1. monoclinic tungsten molybdenum tantalum oxide WMo₂TaO₈ (P2/m, #10), [100], [001] shear strain component = +3.38%: OFR2 electronic DOS in a window of about ±0.4 eV centered on the Fermi energy 0.431 states/eV per atom
2. rhombohedral Sc₄Co₂PdZn intermetallic (R3̄m, #166), collinear AFM, moments changing sign from one (0001) plane to the next: DFT-PBEsol electronic DOS in a window of about ±0.4 eV centered on the Fermi energy 0.680 states/eV per atom, total energy with respect to the ferromagnetically initialised solution 0.00 meV per Co atom
3. spinel trinickel tetraselenide: DFT-PBEsol electronic DOS in a window of about ±0.4 eV centered on the Fermi energy 0.629 states/eV per atom
4. monoclinic C₂₆H₁₂Br₄GaS₁₄ (P2₁/m, #11), (001) biaxial strain, ε = -0.8%: rVV10 electronic DOS in a window of about ±0.4 eV centered on the Fermi energy 0.055 states/eV per atom, E_strained − E_unstrained 0.142 meV per atom, average in-plane stress (tensile positive) -0.202 GPa
5. orthorhombic MnFe₆Ga₆ intermetallic (Immm, #71): DFT-PBEsol electronic DOS in a window of about ±0.4 eV centered on the Fermi energy 0.537 states/eV per atom, spin polarisation of the electronic states near the Fermi level -34.07 %, maximum local spin moment 3.445 Bohr magnetons
6. monoclinic Mo₄PtNi intermetallic (P2/m, #10): DFT-PBEsol electronic DOS in a window of about ±0.4 eV centered on the Fermi energy 0.797 states/eV per atom
7. tetragonal CoNiGa₂ intermetallic (P4mm, #99): DFT-HSE06 (remark: doubtful: the cells may be in different spin or electronic states, so their differences needn't come from the stated change) electronic DOS in a window of about ±0.4 eV centered on the Fermi energy 0.259 states/eV per atom
8. Sc8Ru6CoRh (Cmmm), +4.5% uniaxial strain along [010]: DFT-PBEsol electronic DOS in a window of about ±0.4 eV centered on the Fermi energy 0.807 states/eV per atom, E_strained − E_unstrained 19.22 meV per atom, uniaxial stress (+ tensile, − compressive) 8.123 GPa